ordered Cs₀.₇₅Na₀.₂₅O₂ [I4̄2m]
functional: r2SCAN+rVV10
formation energy per atom: -0.94 eV per atom

Sr₃HgGa₈(SeO₃)₁₆ [P1]
functional: HSEsol
formation energy per atom: -1.37 eV per atom